Computed values

Compound	Space group	System	Functional	Si–Te nearest-neighbour bond length for charge +2 [Å]	Si off-site displacement, q = +2 [Å]	Si–Te nearest-neighbour bond length for charge -1 [Å]	Si off-site displacement, q = -1 [Å]	Si–Cd nearest-neighbour bond length for charge -2 [Å]	Si off-site displacement, q = -2 [Å]
Mg3CdTe4	P-43m, no. 215	Si substituting for Mg, an ordered alloy	DD-RSH-CAM	2.54	0.02	2.76	1.40	2.61	0.84